Within r2SCAN+rVV10//rev-vdW-DF2, the splitting of adsorbed H<sub>2</sub> into 2 hydrogen adatoms on the (111) surface of rhodium precovered with 2.5 ethylcyclopentadienyl ligands per square nanometer (1.57 nm² cell) (remark: the same calculation in rev-vdW-DF2 missed its lab check on clean surfaces' barriers; the slab's lower magnetic state isn't used; the top lies below the separated reactants or products) is found to have a reverse activation barrier from the separately adsorbed products of 0.83 eV and an energy of the transition state relative to the gas-phase reactant of -0.22 eV.
An O atom (neighbours Zn at 1.87 Å (which has 4 O), Zn at 1.90 Å (3 O), In at 2.04 Å (6 O); 3.32 Å from the defect) at an O vacancy (charge +1; the missing O was bonded to 2 In and 2 Zn; nearest metals Zn at 1.9 Å, In at 2.1 Å, In at 2.4 Å, Ga at 3.0 Å and Zn at 3.4 Å) in am-InGaZnO<sub>4</sub> was studied in HSE06 on r2SCAN geometries (remark: a learned potential made the glass; it may ionize in a larger cell; this form is never the stable one in HSE06), where its net s spin on the atom (in its PAW sphere) equals 0.006 electrons and its net p spin on the atom (in its PAW sphere) equals 0.038 electrons.
The band of the antisymmetric deformation of SiH3 bonded to Si (mixed with the scissor of SiH2 bonded to two Si; 3 modes per cell) at the reacting site after the step Si2H6(g) → Si2H5* + H* (at the two atoms of one dimer (bare Si and bare Si)) on clean Si0.25Ge0.75(001)-2×1 (2.5 nm² cell) was studied in rev-vdW-DF2 (remark: the product may have lower forms), where its harmonic wavenumber (intensity-weighted mean) equals 887 cm-1.
HfCl4 adsorbed on a full inhibitor layer of trichloro(propyl)silane (bound by Si(nPr)Cl3 → SiC3H7Cl* + 2 Cl*; 1.3 per nm²), less one molecule per cell, on pristine Ru(0001) (1.57 nm² cell) was studied in transition-state theory on r2SCAN+rVV10 (remark: not checked against measurements; with estimated vibrations), where its Arrhenius activation energy of molecular desorption (250 °C) equals 2.94 eV, its log10 of the prefactor of molecular desorption in s⁻¹ (250 °C) equals 17.6, its log10 of the rate constant of molecular desorption in s⁻¹ (150 °C) equals -17.4, its log10 of the rate constant of molecular desorption in s⁻¹ (250 °C) equals -10.7 and its log10 of the rate constant of molecular desorption in s⁻¹ (350 °C) equals -6.2.
the reactant complex of the gas-phase reaction MoO2Br2 + Si(OH)(NH2)3 → MoO2(OSi(NH2)3)Br + HBr (singlet; second reactant: a molecular model of a silanol on nitride; surface modeled: silicon nitride) was studied in ωB97X-D3(BJ), where its Mo-Br distance (bond that the reaction breaks) equals 2.53 Å, its Mo-Br Mayer bond order (bond that the reaction breaks) equals 0.86, its H-O distance (bond that the reaction breaks) equals 0.96 Å, its H-O Mayer bond order (bond that the reaction breaks) equals 0.91, its Mo-O distance (bond that the reaction forms) equals 2.43 Å and its Mo-O Mayer bond order (bond that the reaction forms) equals 0.22.
Within harmonic transition-state theory on RPBE//rev-vdW-DF2, the reaction Ti(CH3)(Cp)* → Ti(Cp)* + CH3* on Si-terminated TiSi(210) (axes b < c < a) is found to have a log10 of the forward rate constant in s⁻¹ (200 °C) of 2.6, a log10 of the forward rate constant in s⁻¹ (300 °C) of 4.6, a log10 of the forward rate constant in s⁻¹ (400 °C) of 6.0 and a log10 of the backward rate constant in s⁻¹ (300 °C, per site at unit coverages) of 10.2.
Within RPBE ΔSCF on r2SCAN+rVV10 geometries, a Cl atom (bonded to 3 Ir of the surface; one of 2 alike) of the adsorbed product of the step SiH2Cl* → SiH2* + Cl* (earlier: SiH2Cl2 dissociates at its bond to Cl) on bare Ir(111) surface (coverage 0.98 per nm²) (remark: not checked against measurements; one H had left the Si atom beforehand, which the equation doesn't show; the product may have lower forms) is found to have a core-level Cl 2p3/2 binding-energy shift (relative to Cl bonded to Si in gaseous SiH2Cl2, after adding the adsorbate-free surface's work function) of -2.30 eV.
Within DFT (r2SCAN), N on Si's site near the interface of pseudomorphic Si0.75Ge0.25 on Si(001) (3.7 Å into the Si from interface 1) (remark: one site in one model; shallow levels aren't counted) is found to have a stable charge with the Fermi level at the VBM of Si0.75Ge0.25 of 0.00 e and a stable charge with the Fermi level at the CBM of Si0.75Ge0.25 of -1 e.